Computed values

We ran r2SCAN+SOC on Nb6CN2 (P-31m, no. 162) and found that its average volume per atom is 14 A^3/atom.
We ran LDA on Ca2AuAs (Fm-3m, no. 225) (remark: doubtful: the gap is so narrow that the bands may be crossed or inverted) and found that its calculated electronic band gap is 0.1 eV.